Simulation summary

Ba3CaSbTe2Cl (Immm, no. 71)
functional: r2SCAN
remark: doubtful: the cell and its end members may not have kept one structure
energy relative to the composition-weighted average of Ba4SbTe2Cl and Ca4SbTe2Cl in their I4/mmm forms: 41.76 meV per atom

BaCa3SbTe2Cl (Immm)
functional: AM05
remark: doubtful: the cell and its end members may not have kept one structure
energy relative to the composition-weighted average of Ba4SbTe2Cl and Ca4SbTe2Cl in their I4/mmm forms: 28.92 meV per atom